corundum-type gallium(III) oxide, W_Ga, defect charge of +3 by GGA-PBEsol → nearest-neighbor W–O distance (3 O atoms) 1.85 Å, longitudinal force constant Φ_L(W–O) for the 3 O atoms nearest to W 20.6 eV/Å², d(W–O) for the 4th–6th nearest O atoms 2.02 Å, bond-stretching force constant k between W and its 4th through 6th closest O atoms 6.1 eV/Å²